Simulation summary

harmonic transition-state theory on r2SCAN+rVV10//rev-vdW-DF2 gives the reaction Mo(C2H5)Cl3* → Mo(C2H4)Cl3* + H* on Mo(110) (remark: the same calculation in rev-vdW-DF2 missed its lab check on barriers; a bond is so stretched that an adsorbate may be little more than its pieces) a 200 °C forward rate constant, log10(k/s⁻¹) of 8.8, a 300 °C forward rate constant, log10(k/s⁻¹) of 9.5 and a 400 °C forward rate constant, log10(k/s⁻¹) of 10.1.
harmonic transition-state theory on optB88-vdW//rev-vdW-DF2 predicts that CH(ad) + O(ad) → C(ad) + OH(ad) on (101̄5)-oriented Ru (remark: the same calculation in rev-vdW-DF2 missed its lab check on barriers) has a 200 °C forward rate constant per site at unit coverages, log10(k/s⁻¹) of 1.2, a 300 °C forward rate constant per site at unit coverages, log10(k/s⁻¹) of 3.2, a 400 °C forward rate constant per site at unit coverages, log10(k/s⁻¹) of 4.7 and a log10 of the reverse rate constant in s⁻¹ at 300 °C, per site at unit coverages of 6.5.
harmonic transition-state theory on rev-vdW-DF2 predicts that the reaction Rh(EtCp)* → Rh(cyclo[C(CHCH3)CHCHCHCH])* + H* on Rh(111) precovered with 3.0 I per nm² (1.01 nm² surface supercell) (remark: this method missed its lab check on clean surfaces' barriers) has a 200 °C forward rate constant, log10(k/s⁻¹) of 5.1, a 300 °C forward rate constant, log10(k/s⁻¹) of 6.4, a 400 °C forward rate constant, log10(k/s⁻¹) of 7.3 and a log10 of the reverse rate constant in s⁻¹ at 300 °C, per site at unit coverages of 4.4.
harmonic transition-state theory on r2SCAN+rVV10//rev-vdW-DF2 predicts that the reaction Ir(EtCp)* → Ir* + (EtCp)* on Ir(111) (remark: the same calculation in rev-vdW-DF2 missed its lab check on barriers; the saddle has no imaginary mode on a rigid slab; DFT didn't follow the whole path) has a 200 °C forward rate constant, log10(k/s⁻¹) of -6.8, a 300 °C forward rate constant, log10(k/s⁻¹) of -3.7, a 400 °C forward rate constant, log10(k/s⁻¹) of -1.5 and a log10 of the reverse rate constant in s⁻¹ at 300 °C, per site at unit coverages of 3.4.